First-principles data

double perovskite Ca2GaTaO6, mobile holes (h⁺)
functional: r²SCAN with spin–orbit coupling
remark: The holes are so heavy that they may hop rather than move in bands, which the calculation assumes
Seebeck coefficient at 900 K (doping 1e+18 per cm³): 930 μV/K
Seebeck coefficient at 900 K (doping 1e+19 per cm³): 732 μV/K
Seebeck coefficient at 900 K (doping 1e+20 per cm³): 534 μV/K
Seebeck coefficient at 900 K (doping 1e+21 per cm³): 338 μV/K

BiIrTe in P213, holes
functional: r²SCAN with spin–orbit coupling
remark: The undoped crystal's own electrons and holes change the coefficient by 10 μV/K or more up to 10¹⁸ per cm³ at 600 K and up to 10¹⁹ at 900 K, and the second set's often at heavier doping and lower temperature too. Those values hang on the gap, and on giving electrons and holes the same relaxation time. r2SCAN usually makes a gap too narrow. HSE06 gives these bands a gap of 0.86 eV
Seebeck coefficient at 900 K (doping 1e+18 per cm³): 49 μV/K
Seebeck coefficient at 900 K (doping 1e+19 per cm³): 239 μV/K
Seebeck coefficient at 900 K (doping 1e+20 per cm³): 280 μV/K
Seebeck coefficient at 900 K (doping 1e+21 per cm³): 116 μV/K